DFT results

## GeSi9C2 (space group Pmm2), +0.8% uniaxial strain along [100]
PET-MAD-S 1.6 (machine-learned potential) results
E_strain: 0.350 meV per atom
applied uniaxial stress (σ > 0 for tension): 1.063 GPa

## monoclinic S₄Se₂Sn₃ (space group No. 12), -1.5% uniaxial deformation along [010]
rVV10 results
E_strain: 1.664 meV per atom
applied uniaxial stress (σ > 0 for tension): -1.450 GPa

## tetragonal CSi₅ (space group No. 119), biaxially strained by +2.25% in the (001) plane
MEAM (force field) results
E_strain: 9.470 meV per atom
mean in-plane stress (negative in compression): 3.969 GPa

## Cs2PbBr4 (space group C2/m), +1% biaxial strain in the (010) plane
PBEsol results
E_strain: 0.642 meV per atom
mean in-plane stress (negative in compression): 0.265 GPa

## ilmenite-type O₃SnZn, biaxially strained by +1.5% in the (0001) plane
rigid-ion Morse (force field) results
E_strain: 5.375 meV per atom
mean in-plane stress (negative in compression): 4.981 GPa

## rhombohedral C₇Si₄Ti₃ (space group No. 160), ε_biax = +2% in the (101̄0) plane, all other strains zero
BEEF-vdW results
E_strain: 12.53 meV per atom
mean in-plane stress (negative in compression): 8.379 GPa

## rhombohedral CO₃Sr (space group No. 160), -1.5% uniaxial deformation along [0001]
BEEF-vdW results
E_strain: 0.604 meV per atom
applied uniaxial stress (σ > 0 for tension): -0.628 GPa

## tetragonal BeH₂ (space group No. 122), -2.4% uniaxial deformation along [100]
PBEsol results
E_strain: 1.060 meV per atom
applied uniaxial stress (σ > 0 for tension): -1.503 GPa